Calculated properties

| formula | system | functional | remark | result |
|---|---|---|---|---|
| C on O's site with added H near the interface of amorphous Al2O3 on amorphous InGaZnO4 | 0.1 Å into the amorphous InGaZnO4 from interface 2 | TASK | one site in one model; a metastable level in HSE06; the passivant doesn't stay bonded at the defect; an unsure charge correction; its depth differs with its charge; the same calculation in HSE06 missed its lab check | transition level above valence band of amorphous InGaZnO4 (+2/+1) 1.46 eV |
| V_O + N near the interface of a-SiO2 on a-InGaZnO4 (model 2) | 0.5 Å into the a-SiO2 from interface 2 | hybrid DFT (HSE06) | one site in one model; includes a wider rearrangement of the stack; an unsure charge correction; this method missed its lab check | transition level above valence band of amorphous InGaZnO4 (+4/+3) 0.91 eV |